r²SCAN+rVV10 with HSE06 band edges run on Fd-3m Ge(100) on F-43m GaSb(100) finished: valence band offset E_v(Ge) − E_v(GaSb) = 0.30 eV, conduction band offset E_c(Ge) − E_c(GaSb) = 0.36 eV [expt.: the interface of Ge with GaSb: valence band offset 0.2 eV (Ge's edge is the higher, Ge overlayer on f substrate, photoemission), conduction band offset 0.2 eV (in size, (110) face, amorphous Ge on GaSb(110), staggered gaps, photoemission)]
r2SCAN meta-GGA run on La5Si3 contact to Ge(111) finished: γ_int = -0.64 J m⁻²
r²SCAN+rVV10 run on orthorhombic MgB7(011) with a hexagonal Ru(0001) overlayer (remark: this method failed a lab check: work of separation) finished: ideal work of separation (W_sep) = 4.19 J m⁻²
r2SCAN meta-GGA run on ScPt3 on c-BN(001) finished: γ_int = 4.21 J m⁻²
r²SCAN+rVV10 run on cubic CuBr(111)A with a tetragonal YB4(100) overlayer finished: shortest interatomic distance across the interface = 1.96 Å, interfacial dipole shift = -2.59 eV
r²SCAN+rVV10 run on Cmcm CaAg(001) on I-42d CuInSe2(110) (remark: this method failed a lab check: work of separation) finished: ideal work of separation (W_sep) = 1.58 J m⁻²
r²SCAN with HSE06 band edges run on NbC contact to InP(001) (remark: this method failed a lab check: a barrier's change between two contacts on one III–V crystal; this method failed a lab check: a barrier's change between two nitrides or other such compounds on Si or Ge) finished: n-type Schottky barrier = 0.44 eV, p-type Schottky barrier = 0.90 eV
r²SCAN+rVV10 run on rhombohedral ZnSnF6(01-12) with a tetragonal CuAl2(110) overlayer finished: shortest interatomic distance across the interface = 1.73 Å, interfacial dipole shift = -1.58 eV
HSE06 hybrid DFT run on N substituting for Si at the C54-TiSi2(111)/Si(001) interface, areal density 1.12 × 10¹⁴ cm⁻² (remark: another sort of site lies lower; a coarse k-mesh; an idealized interface; the same calculation in r2SCAN failed its lab check) finished: electron Schottky barrier height shift, doped minus undoped = 0.10 eV
r²SCAN with hybrid band edges run on interface between Si0.6Hf0.4O1.22N0.52 and 4H-SiC (remark: a learned potential made the glass) finished: ΔE_v (barrier for holes) = 1.403 eV
HSE06+SOC run on ZnSe/ZnS0.25Se0.75 on MgS(001) finished: conduction band offset E_c(ZnS0.25Se0.75) − E_c(ZnSe) = 0.026 eV, valence band offset E_v(ZnSe) − E_v(ZnS0.25Se0.75) = 0.082 eV, theoretical band gap E_g of ZnSe = 2.323 eV, theoretical band gap E_g of ZnS0.25Se0.75 = 2.432 eV [expt.: the interface of ZnS0.25Se0.75 with ZnSe: conduction band offset 0.01 eV (in size), valence band offset 170 meV (in size)]
r²SCAN+rVV10 run on zinc-blende ZnTe(100) with an antifluorite Rh2P(100) overlayer (remark: this method failed a lab check: work of separation) finished: ideal work of separation (W_sep) = 2.34 J m⁻²
r²SCAN+rVV10 run on monoclinic Al2Ge2O7(11-1) with a hexagonal SrPd5(0001) overlayer finished: shortest interatomic distance across the interface = 2.15 Å
r²SCAN+rVV10 with HSE06 band edges run on cation-ordered rock-salt Li3NbO4(110) grown on orthorhombic BaSiO3(001) finished: valence band offset E_v(Li3NbO4) − E_v(BaSiO3) = 0.02 eV, conduction band offset E_c(Li3NbO4) − E_c(BaSiO3) = -0.96 eV
r²SCAN+rVV10 run on F-43m BeS(110) on F-43m BAs(110) finished: ideal work of adhesion = 2.14 J m⁻², shortest interatomic distance across the interface = 1.97 Å, potential step due to the interface dipole = -0.95 eV
r²SCAN+rVV10 run on NiAl(110)–monolayer SnS interface finished: work of adhesion W_adh for rigid separation = 1.070 J m⁻², interfacial spacing = 2.533 Å, WF of the contact = 4.894 eV, sheet-induced vacuum level shift = -0.688 eV
r²SCAN+rVV10 run on cubic HfPdSn(110) with a cubic AlP(110) overlayer finished: ideal work of separation (W_sep) = 1.87 J m⁻², shortest interatomic distance across the interface = 2.46 Å, interfacial dipole shift = 0.30 eV
r2SCAN meta-GGA run on amorphous SiO2/largely crystalline HfO2 with a layer of Ca-Zr oxide containing 50% Ca and 50% Zr (remark: a learned potential made the glass) finished: threshold voltage shift = -0.482 V, change in thickness on adding the layer = 2.334 Å, energy per cation relative to the crystalline oxide = -0.205 eV
r²SCAN+rVV10 run on P-6m2 MoP(10-10) on Pm-3m Ca3PN(110) (remark: this method failed a lab check: work of separation) finished: ideal work of separation (W_sep) = 1.24 J m⁻²
r²SCAN+rVV10 run on Mg(0001) on LaScO3(001) (orthorhombic perovskite structure) finished: interfacial separation = 1.70 Å
dielectric-dependent PBE0 run on interface between Hf0.9Ga0.1O1.42N0.35 and 4H-SiC (remark: a learned potential made the glass) finished: theoretical electronic band gap of the insulating layer = 4.746 eV
r²SCAN with HSE06 band edges run on Zn3Hf on amorphous SiO2 (remark: a learned potential made the glass; doubtful) finished: p-type Schottky barrier = 5.35 eV
r²SCAN+rVV10 with HSE06 band edges run on Pt(111) on LiCl(110) (rock salt type) finished: n-type Schottky barrier = 4.63 eV
r²SCAN+rVV10 run on Ir(001) on SrF2(110) (fluorite type) finished: interfacial separation = 2.22 Å